Calculated properties

When W incorporated on the Ga sublattice (WGa) in AlGa3P4 (space group #215) (atomically ordered alloy) is calculated with r2SCAN with HSE06 band edges (remark: spin-orbit coupling matters here, and is left out; less sure for a partly filled d or f shell), the (1+/0) CTL above the VBM is 1.17 eV, the (1+/0) CTL below the CBM is 1.12 eV, the (0/1-) CTL above the VBM is 1.77 eV and the (0/1-) CTL below the CBM is 0.51 eV.
We ran r2SCAN+rVV10 on the band of the bend of OH bonded to Si (mixed with the bend of OH bonded to Ge; the higher in wavenumber of 2 such; one mode per cell) at the reacting site before the step Ge-O-H* + HfCl4 → Ge-O-HfCl3* + HCl (earlier: GeCl4 binds at O-H and loses Cl as HCl, then H2O replaces the grafted group's Cl with OH, releasing HCl (three times)) on (101) surface of α-cristobalite SiO2 with 4.9 Q³ silanols/nm² (1.6 nm² supercell) and found that its proportion of the band due to the named motion is 54 %.
We ran r2SCAN with a full core hole on an O atom (neighbours Ga at 1.91 Å (which has 5 O), Ga at 1.92 Å (5 O), Zn at 2.02 Å (5 O); 2.94 Å from the defect) at an O vacancy (charge 0; the missing O was bonded to 2 Ga and 2 Zn; nearest metals Ga at 1.5 Å, Ga at 1.7 Å, Zn at 2.5 Å, Zn at 2.6 Å and Ga at 3.3 Å) in amorphous GaZnO_x (Ga/Zn = 5/1) (remark: such values missed their lab check; a learned potential made the glass) and found that its defect-induced shift of the same atom's O K-edge onset is -0.54 eV and its ΔE_centroid (O K-edge XAS, relative to the same atom without the defect) is 0.14 eV.
When a complex of As incorporated on the N sublattice and B incorporated on the Ga sublattice (AsN–BGa) in GaN (gallium mononitride) (net spin moment: 1 μB for charge +1, 0 μB for charge 0) is calculated with HISS + one-dimensional multiphonon theory with HSE06 coupling (remark: from an extrapolated curve; near or past the s-wave limit, so it only shows fast capture; such values missed their lab check badly, and real capture can be far faster), the direct multiphonon hole capture cross-section at 300 K, charge state 0 is 6.7e-14 cm².